Computed values

YHSeS [Pm] / vdW-DF3-opt1 / volume per atom 22 A^3/atom
Ca2CdIn [P4/mmm] / HSEsol / calculated VBM–CBM gap 0.0 eV
L12 PtFe3, under biaxial strain of -2.4% in the (110) plane / HSE / magnetic moment 2.5 μB/atom; vs measured: unstrained PtFe3 (Cu3Au (L1_2) type, ordered, Pm-3m): saturation moment per atom 2.2 μB (extrapolated to 0 K, magnetization)
Sn2TlKBr6 [R3, no. 146] / vdW-DF-cx (remark: doubtful: it relaxed to a cell whose proportions differ from the given one's by over 8%) / directionally averaged hole effective mass (harmonic mean) 0.390 mₑ / G_Hill 2.71 GPa / Young's modulus E in the Hill approximation 7.74 GPa / maximum zone-centre phonon frequency ω_max of the modelled cell 154.6 cm⁻¹ / formation energy referenced to the R3c phases of TlSnBr3 and KSnBr3 0.368 meV per atom / Poisson's ratio (Voigt–Reuss–Hill average) 0.426